Simulation summary

HSE06-D3(BJ)//r²SCAN+rVV10 gives the etch step CH3Cl(g) → CH3 (on 1 O) + Cl (on 1 Ti) (CH3Cl breaking its C-Cl bond) on clean (110) facet of rutile-structured TiO2 (1.15 nm² supercell) (remark: not checked against measurements; sensitive to the slab's thickness) an adsorption energy of the reactant in the initial state, negative when bound of -0.74 eV and an energy of reaction, separated reactants to product of -1.43 eV.